First-principles data

compound, space group, theory, result
Rb2CuVSe4, Fddd, r²SCAN+rVV10, conduction-band effective mass along a 1.8 mₑ; effective electron mass in the b direction 3.4 mₑ; electron effective mass along c 15 mₑ
monoclinic Al₂K₂O₃F₂, "C2/m, #12", r2SCAN, effective mass of electrons at an angle of 18° to [101̄] 0.50 mₑ; electron mass transverse to that direction 0.51 mₑ
rhombohedral NpLiSe₂, "R3̄m, #166", r2SCAN, in-plane electron effective mass m*ab 0.29 mₑ; electron effective mass along c 0.53 mₑ
monoclinic MoBaTeO₅F₂, "P2₁/c, #14", r2SCAN, electron effective mass along c 2.2 mₑ; effective electron mass in the b direction 5.0 mₑ; electron effective mass m* parallel to the reciprocal axis a* 20 mₑ
C24H34O2S2, P-1, r²SCAN+rVV10, effective mass of electrons at an angle of 2° to the crystallographic b axis 3.4 mₑ; electron m* at 4° relative to the a axis 20 mₑ
trigonal GaBaAs, "P3m1, #156", r²SCAN+rVV10, in-plane electron effective mass m*ab 0.27 mₑ; electron effective mass along c 0.75 mₑ
C12H16N4O6S, P21, r²SCAN+rVV10, effective mass of electrons at an angle of 5° to [101̄] 1.4 mₑ; effective mass of electrons at an angle of 14° to [101] 25 mₑ
orthorhombic C₃H₃IO₂, "Cmce, #64", r²SCAN+rVV10, effective electron mass in the b direction 1.5 mₑ; electron effective mass along c 1.7 mₑ; conduction-band effective mass along a 3.0 mₑ
orthorhombic BaSeCl, "Immm, #71", r²SCAN+rVV10, effective electron mass in the b direction 0.13 mₑ; conduction-band effective mass along a 6.0 mₑ
monoclinic TaGaOBr₄, "C2, #5", r²SCAN+rVV10, electron effective mass along c 0.39 mₑ; effective electron mass in the b direction 1.5 mₑ
Li3ScIn2O6, C2/m, r2SCAN, me* at 4° from the ab-plane normal 0.68 mₑ; electron mass transverse to that direction 0.39 mₑ
tetragonal ZnCdMg₂Se₄, "I4̄2m, #121", r²SCAN+rVV10, in-plane electron effective mass m*ab 0.17 mₑ; electron effective mass along c 0.19 mₑ
orthorhombic AgLaBaS₃, "Pnma, #62", r²SCAN+rVV10, effective electron mass in the b direction 0.64 mₑ; conduction-band effective mass along a 1.3 mₑ; electron effective mass along c 2.5 mₑ
tetragonal CaFr₂H₄, "I4/mmm, #139", r2SCAN, in-plane electron effective mass m*ab 0.41 mₑ; electron effective mass along c 6.8 mₑ
minyulite (KAl₂(PO₄)₂(OH)·4H₂O), -, r²SCAN+rVV10, electron effective mass along c 0.54 mₑ; effective electron mass in the b direction 0.54 mₑ; conduction-band effective mass along a 0.56 mₑ
rhombohedral Ta₃PuTl₂O₁₂, "R3̄m, #166", r2SCAN, in-plane electron effective mass m*ab 2.4 mₑ; electron effective mass along c 1.2 mₑ